Task: estimate the r2SCAN+rVV10 result for Hf2Sb3 in P4/nmm.
Answer: ρ 10.15 g/cm3, decomposition energy (negative if stable) 107 meV atom⁻¹, cohesive energy (E_coh) 4.81 eV/atom and N(EF) 0.32 per eV per atom

Q: What does r²SCAN give for InNiZrLi in F4̄3m, no. 216?
A: The ρ is 7.17 g/cm3, the decomposition energy (negative if stable) is 15 meV atom⁻¹ and the cohesive energy (E_coh) is 4.04 eV/atom.

Task: estimate the GGA-PBEsol result for Bi₄Y₅S in R3̄m, no. 166.
Answer: ρ 7.74 g/cm3, decomposition energy (negative if stable) 46 meV atom⁻¹ and N(EF) 0.27 per eV per atom

Task: estimate the r²SCAN result for TiAl5 in P2/m.
Answer: ρ 3.18 g/cm3, cohesive energy (E_coh) 3.99 eV/atom and N(EF) 0.423 per eV per atom

Q: What does r²SCAN give for UKS₃ in Cmcm, no. 63?
A: The ρ is 4.62 g/cm3, the decomposition energy (negative if stable) is -14 meV atom⁻¹ and the cohesive energy (E_coh) is 4.68 eV/atom.

Q: What does r²SCAN give for Ti₅Ge₃ in P6₃/mcm, no. 193?
A: The ρ is 5.92 g/cm3, the cohesive energy (E_coh) is 5.12 eV/atom and the N(EF) is 0.55 per eV per atom.

Q: What does r²SCAN give for Al₂ZnGeN₄ in I4̄, no. 82?
A: The ρ is 4.75 g/cm3, the decomposition energy (negative if stable) is 22 meV atom⁻¹ and the cohesive energy (E_coh) is 4.92 eV/atom.

Q: What does r²SCAN give for ordered LuI₂.₅Cl₀.₅ in C2, no. 5?
A: The ρ is 3.91 g/cm3 and the cohesive energy (E_coh) is 3.74 eV/atom.

Q: What does r2SCAN+rVV10 give for monoclinic NaSbS2 in C2/c?
A: The ρ is 3.67 g/cm3, the decomposition energy (negative if stable) is -59 meV atom⁻¹ and the cohesive energy (E_coh) is 3.33 eV/atom.
Experimentally, NaSbS2 (β, NaCl type, high-temperature modification, Fm-3m) has a density of 3.6 g/cm³ (X-ray density).

Q: What does r²SCAN give for BeAlAsTe in P63mc?
A: The ρ is 4.34 g/cm3 and the decomposition energy (negative if stable) is 19 meV atom⁻¹.

Q: What does r²SCAN give for CuSc₂N in P4/nmm, no. 129?
A: The ρ is 4.91 g/cm3, the decomposition energy (negative if stable) is 67 meV atom⁻¹, the cohesive energy (E_coh) is 5.34 eV/atom and the N(EF) is 0.27 per eV per atom.

Q: What does r²SCAN give for HfTiMoC3 in R-3m?
A: The ρ is 9.10 g/cm3, the decomposition energy (negative if stable) is 101 meV atom⁻¹, the cohesive energy (E_coh) is 7.27 eV/atom and the N(EF) is 0.20 per eV per atom.

Task: estimate the DFT-LDA result for TiYGe in I4/mmm, no. 139.
Answer: ρ 5.90 g/cm3, decomposition energy (negative if stable) 33 meV atom⁻¹ and N(EF) 1.76 per eV per atom

Task: estimate the r²SCAN result for AuIrBa₆ in C2, no. 5.
Answer: ρ 4.78 g/cm3, decomposition energy (negative if stable) -14 meV atom⁻¹, cohesive energy (E_coh) 3.21 eV/atom and N(EF) 0.58 per eV per atom

Q: What does r²SCAN give for Ni₂ScB₂C in P4/mmm, no. 123?
A: The ρ is 5.49 g/cm3, the decomposition energy (negative if stable) is 434 meV atom⁻¹, the cohesive energy (E_coh) is 5.66 eV/atom and the N(EF) is 0.44 per eV per atom.

Q: What does r2SCAN+rVV10 give for Al5SbTe2 in I-42m?
A: The ρ is 3.61 g/cm3, the decomposition energy (negative if stable) is 193 meV atom⁻¹ and the cohesive energy (E_coh) is 3.40 eV/atom.

Q: What does r²SCAN give for HgPbO₃ in P6₃/mmc, no. 194?
A: The ρ is 6.93 g/cm3, the decomposition energy (negative if stable) is 275 meV atom⁻¹, the cohesive energy (E_coh) is 2.79 eV/atom and the N(EF) is 0.10 per eV per atom.

Q: What does r2SCAN+rVV10 give for V₂NiBaK₂O₈ in P3̄m1, no. 164?
A: The ρ is 4.29 g/cm3, the decomposition energy (negative if stable) is -16 meV atom⁻¹ and the cohesive energy (E_coh) is 5.53 eV/atom.

Task: estimate the r2SCAN+rVV10 result for Al₂HgTe₄ in Pc, no. 7.
Answer: ρ 5.63 g/cm3, decomposition energy (negative if stable) 5 meV atom⁻¹ and cohesive energy (E_coh) 3.04 eV/atom
In the lab, Al2HgTe4 (phase not stated) shows a density of 5.81 g/cm³ (defect chalcopyrite structure uncertain).

Task: estimate the r²SCAN result for Ga₃P₃N₈ in P1̄, no. 2.
Answer: ρ 4.46 g/cm3 and cohesive energy (E_coh) 4.63 eV/atom

Task: estimate the r²SCAN result for Mn₂LiB₇ in Pm, no. 6.
Answer: ρ 4.23 g/cm3, decomposition energy (negative if stable) 304 meV atom⁻¹, cohesive energy (E_coh) 5.15 eV/atom and N(EF) 0.12 per eV per atom

Task: estimate the r2SCAN+U result for VNb₂O₄ in Cm, no. 8.
Answer: ρ 6.20 g/cm3 and decomposition energy (negative if stable) 28 meV atom⁻¹

Task: estimate the r²SCAN result for Sc₅Sb₄Se in I4/m, no. 87.
Answer: ρ 5.37 g/cm3, decomposition energy (negative if stable) 6 meV atom⁻¹, cohesive energy (E_coh) 4.55 eV/atom and N(EF) 0.26 per eV per atom

Q: What does r2SCAN+rVV10 give for LaScTe6 in Pmmn?
A: The ρ is 6.51 g/cm3, the decomposition energy (negative if stable) is 47 meV atom⁻¹, the cohesive energy (E_coh) is 3.96 eV/atom and the N(EF) is 0.27 per eV per atom.